Calculated properties

crystal	case	functional	remark	net p spin on the atom (in its PAW sphere) [electrons]
baddeleyite (ZrO2)	La–N complex (La_Zr–N_O), charge -1, spin 1/2, on the O site with 4 Zr at a mean 2.21 Å, about C1 symmetry, nucleus: O with 3 Zr at 2.05 to 2.17 Å, 2.85 Å from the atom with the most spin	DFT-HSE06	this charge is never the stable one	0.023